First-principles data

According to r²SCAN, an O atom (bonded to 3 Ga; 2.48 Å from the defect) at an O vacancy (charge +2; the missing O was bonded to 3 Ga; nearest metals Ga at 2.1 Å, Ga at 2.1 Å, Ga at 2.2 Å, Ga at 3.1 Å and Ga at 3.1 Å) in Ga2O3 in the amorphous phase (remark: not checked against measurements; a learned potential made the glass; without the cell's charged background, about 0.2 eV higher per unit of positive charge; with the core hole its sign may differ) has an initial-state O 1s core-level binding energy shift relative to the O average in the defect-free film of -0.16 eV and an O 1s binding energy shift in the initial-state approximation, relative to the same atom without the defect of 0.55 eV.
According to r2SCAN on r2SCAN+rVV10 geometries, a surface Sn atom (bonded to 5 O, and to O of the adsorbate; 2.0 Å below the adsorbate-free surface's top heavy atom) beside the adsorbed product of the step OH* + CF3COOH → O2CCF3* + H2O on hydroxylated rutile SnO2(110) with 4.7 terminal and 4.7 bridging OH per nm² (coverage 0.78 per nm²) (remark: the product may have lower forms) has a Bader effective charge of tin in the ground state of 2.58 e and a net Bader charge of the core-ionized tin atom, core-hole charge included of 2.90 e.